Calculations on a 2D sheet of BiSbTe3 (R3m) (3 layers thick) with PBE+D3(BJ) (remark: doubtful) yield an ionisation energy of 4.77 eV.
With PBE+D3(BJ), we obtain for a 2D sheet of tungsten molybdenum sulfide (WMo2S6) (Cm) (1 monolayer) an ionisation energy of 5.81 eV.
Calculations on a sheet of PbZnTe2 (P63mc) (2 layers) with r2SCAN+D3(BJ) (remark: doubtful) yield an ionisation energy of 5.12 eV.
Calculations on the (11-20) surface of Mg4SSe3 (P-6m2) (film 4.5 angstroms in thickness) with LDA yield an ionisation energy of 6.08 eV.
Calculations on a 2D sheet of gamma-InSe (R3m) (3 layers thick) with HSE06@PBE yield an ionisation energy of 5.80 eV.
Calculations on the (100) surface of Al2InAs2Sb (Imm2) (film 4.2 angstroms in thickness) with LDA yield an ionisation energy of 5.33 eV.
With r2SCAN+D3(BJ), we obtain for a sheet of Ga4SeS3 (Cm) (1 layer) (remark: doubtful) an ionisation energy of 6.37 eV.
Calculations on a (010) surface slab of hafnium zirconium oxide (HfZrO4) (thickness t ≈ 10 Å (ordered-cell indices), S substitution at the outermost O sites) with LDA yield an ionisation energy of 7.17 eV.
Calculations on a 2D sheet of 1T-PtSe2 (2 layers thick) with PBEsol yield an ionisation energy of 4.84 eV.
Calculations on a 2D sheet of Mo2S3Te with HSE06 yield an ionisation energy of 5.87 eV.
With PBE+D3(BJ), we obtain for a sheet of YScCl6 (R3) (1 layer) an ionisation energy of 8.23 eV.
With LDA, we obtain for the (11-20) surface of In2SiS (R3m) (film 8.5 angstroms in thickness) an ionisation energy of 5.03 eV.
Calculations on the (110) surface of γ-CuI (film 18.9 angstroms in thickness) with PBEsol yield an ionisation energy of 4.65 eV. Experiment gives CuI (F-43m) an ionisation energy of 6 eV (photoemission threshold).
Calculations on the (110) surface of zinc-blende HgSe (film 11.1 angstroms in thickness) with PBEsol yield an ionisation energy of 5.33 eV. As measured, HgSe (F-43m) has an ionisation energy of 5.8 eV (photoelectric threshold).
With PBEsol, we obtain for the (11-20) surface of InAlCTe (R3m) (7.1 Å film) an ionisation energy of 4.65 eV.
Calculations on a sheet of PtTe2 with r2SCAN yield an ionisation energy of 5.00 eV.
With LDA, we obtain for the (001) surface of low cristobalite (SiO2) (film 10.6 angstroms in thickness) an ionisation energy of 8.38 eV. When SiO2 (amorphous) is measured, the ionisation energy is 9.4 eV.
Calculations on the (11-20) surface of sodium lithium chloride (NaLiCl2) (R-3m) (film 11.3 angstroms in thickness) with PBEsol yield an ionisation energy of 6.45 eV.
With PW91, we obtain for the (10-10) surface of wurtzite ZnTe (film 11.3 angstroms in thickness) an ionisation energy of 5.27 eV. In the lab, ZnTe (cubic) shows an ionisation energy of 5.76 eV (298 K, photoelectric threshold).
Calculations on a sheet of GeBi2Te4 (R3m) (2 layers) with r2SCAN+rVV10 (remark: doubtful) yield an ionisation energy of 4.27 eV.
With LDA, we obtain for a (100) surface slab of mercury zinc fluoride (HgZnF4) (~10 Å thick ({110} of the parent tetragonal lattice), outermost F replaced by Cl) an ionisation energy of 7.04 eV.
With PBE0@PBE, we obtain for the (0001) surface of phenacite-type Ge3N4 (film 6.2 angstroms in thickness) an ionisation energy of 7.45 eV.
Calculations on the (111) surface of cubic Rb2S (film 18.1 angstroms in thickness) with r2SCAN yield an ionisation energy of 3.00 eV.
With LDA, we obtain for a 2D sheet of indium sulfide (InS) (R3m) (2 layers thick) an ionisation energy of 6.28 eV.